With mBEEF, we obtain for Sn on the In site (11-fold site) in Pt2In3 in P-3m1 (substitution level 1/18) (remark: doubtful: it includes the strain energy of another functional's geometry) a substitution energy of 0.25 eV.